DFT results

CoSn2 (cobalt distannide) in I4/mcm was studied in GGA-PBEsol, where its DOS within ~0.4 eV of E_F equals 0.561 states/eV per atom.
Co2Ir2SiGe in P4/nmm ((2,2) superlattice) was studied in r2SCAN meta-GGA (remark: doubtful: the cells may be in different spin or electronic states, so their differences needn't come from the stated change), where its DOS within ~0.4 eV of E_F equals 0.626 states/eV per atom.
PtPdSi in P4/nmm ((1,1) superlattice) was studied in SCAN, where its DOS within ~0.4 eV of E_F equals 0.298 states/eV per atom.
PtYSi2 in Cmcm was studied in GGA-PBEsol, where its DOS within ~0.4 eV of E_F equals 0.323 states/eV per atom.
Within HSE06 hybrid DFT, V2CGe in P63/mmc is found to have a DOS within ~0.4 eV of E_F of 0.421 states/eV per atom.
Within HSE06 hybrid DFT, MgSr2Ba in P4mm is found to have a DOS within ~0.4 eV of E_F of 0.976 states/eV per atom, a G_Hill of 9.05 GPa, an E_VRH of 22.10 GPa, an elastic stiffness c11 of 24.49 GPa, an elastic stiffness c12 of 5.43 GPa and an elastic stiffness c13 of 10.05 GPa.
WB2 in R-3m was studied in r²SCAN+rVV10, where its DOS within ~0.4 eV of E_F equals 0.266 states/eV per atom.
Within OFR2, TaMo3 in Fm-3m is found to have a DOS within ~0.4 eV of E_F of 0.506 states/eV per atom.
InCdZn2Ca2Ba in R-3m ((2,2) superlattice) was studied in rev-vdW-DF2, where its DOS within ~0.4 eV of E_F equals 0.658 states/eV per atom.
MgNbCo2 in Fm-3m was studied in GGA-PBEsol, where its DOS within ~0.4 eV of E_F equals 0.698 states/eV per atom, its spin polarization near the Fermi level equals 32.84 % and its max. atomic spin moment m_s equals 0.583 μ_B.
Within rSCAN, ordered RuSi0.5Ge0.5 in Fm-3m ((1,1) superlattice) is found to have a DOS within ~0.4 eV of E_F of 0.170 states/eV per atom.
Within GGA-PBEsol, RuCo3Nb2 in R-3m is found to have a DOS within ~0.4 eV of E_F of 1.451 states/eV per atom, a G_Hill of 117.4 GPa, an E_VRH of 307.0 GPa, an elastic stiffness c11 of 432.6 GPa, an elastic stiffness c12 of 178.5 GPa and an elastic stiffness c13 of 184.6 GPa.